{"compound": "B2 nickel beryllide", "method": "DFT-r2SCAN", "Ni 3d projected DOS at the Fermi level (states/eV per Ni atom)": 0.75}
{"compound": "Ba2AuSi", "space_group": "No. 63", "method": "DFT-r2SCAN", "Ba 5d projected DOS at the Fermi level (states/eV per Ba atom)": 0.66, "Au 5d projected DOS at the Fermi level (states/eV per Au atom)": 0.023, "Si 3p projected DOS at the Fermi level (states/eV per Si atom)": 0.31}
{"compound": "Ta2ZnGa2Al3", "space_group": "No. 115", "method": "DFT-r2SCAN", "Ta 5d projected DOS at the Fermi level (states/eV per Ta atom)": 0.68, "Zn 3d projected DOS at the Fermi level (states/eV per Zn atom)": 0.013, "Ga 4s projected DOS at the Fermi level (states/eV per Ga atom)": 0.005, "Ga 4p projected DOS at the Fermi level (states/eV per Ga atom)": 0.10, "Al 3p projected DOS at the Fermi level (states/eV per Al atom)": 0.049}
{"compound": "TlCoBr4", "space_group": "No. 2", "method": "r2SCAN+U+rVV10", "Tl 6s projected DOS at the Fermi level (states/eV per Tl atom)": 0.17, "Tl 6p projected DOS at the Fermi level (states/eV per Tl atom)": 0.018, "Co 3d projected DOS at the Fermi level (states/eV per Co atom)": 0.048, "Br 4p projected DOS at the Fermi level (states/eV per Br atom)": 0.076}